Calculated properties

Compound; Symmetry; System; Method; Longest distance from Pd to its first shell of neighbours [Å]; Mean transverse strain [%]
PtPdGeSi; No. 31; uniaxial strain ε = +2% along [001]; DFT (PBEsol); 3.054; -0.708